DFT results

With RPBE, we obtain for Si₂H₆ on an otherwise clean Ta(110) surface (coverage 0.81 per nm², reacted: split into Si2H2 (on Ta) and 4 × H (on Ta), 4 Si-H bonds opened) a shortest adsorbate–surface Si–Ta distance of 2.56 Å.